r2SCAN gives the 10 non-hydroxyl O atoms (those within 4 Å of the defect) at interstitial H (charge -1; as a hydroxyl; nearest metals Ga at 2.5 Å, In at 2.6 Å, In at 2.9 Å, Ga at 2.9 Å and In at 3.0 Å) in low-density a-InGaZnO4 model with ρ = 5.24 g·cm⁻³ (remark: not checked against measurements; a learned potential made the glass; metals trap two of the electrons, and in HSE06 such forms are almost never as stable as charge +1; includes a lasting rearrangement of the glass; without the cell's charged background, about 0.2 eV higher per unit of positive charge) a mean O 1s binding energy shift in the initial-state approximation, relative to the same atoms without the defect of -0.08 eV.